First-principles data

Compound, Symmetry, System, Functional, Remark, Result
NiLaSb, P63/mmc, "bismuth substituting for antimony, substituted fraction x = 1/8", LDA, doubtful: it includes the strain energy of another functional's geometry, substitution energy E_sub 0.73 eV
VW5N6, P-6m2, "neutral W vacancy (site 3 of 3), 48-atom cell", HSE06, -, DOS near EF (about ±0.4 eV) 0.309 states/eV per atom
Pd3V(111) surface, Pm-3m, 8.9 Å thick layer, r2SCAN, -, calculated electronic band gap 0.00 eV
Ni3TiSi4, Pmc21, "neutral silicon vacancy (site 4 of 4), cell size N_atoms = 32", HSE06, -, DOS near EF (about ±0.4 eV) 0.283 states/eV per atom
Ca2ZnO3, Cmc21, "S substituting for O (4-fold site), 1 in 24", HSE06, -, calculated largest Eg near the Fermi energy 3.531 eV; calculated HOMO-LUMO gap 3.531 eV
HgCd4S4Te, Imm2, -, r2SCAN-L, -, "calculated direct gap Eg,dir 0.513 eV"
hexagonal delafossite CuYO2, -, "silicon substituting for copper, substituted fraction x = 1/8", HSE06, -, lattice parameter a 3.551 Å; c-axis length 11.15 Å; average distance from the impurity site to the 2 nearest atoms 1.662 Å; relative change in volume per atom -0.595 %
In4AuSb(11-20) surface, R-3m, 6.9 Å thick layer, HSE06, -, calculated electronic band gap 0.00 eV
D1a Ni4W(101) surface, -, 6.0 Å thick layer, r2SCAN+rVV10, -, work function 4.91 eV
AlCaGeO4F, C2/c, -, PBEsol, -, volume per atom 11.4 Å³/atom
LaGaSe2, Pmc21, "(110) surface, 10.2 Å film", PBEsol, -, surface formation energy 0.73 J/m2
Co9YSi2, I41/amd, -, PBEsol, -, heat of formation -0.35 eV per atom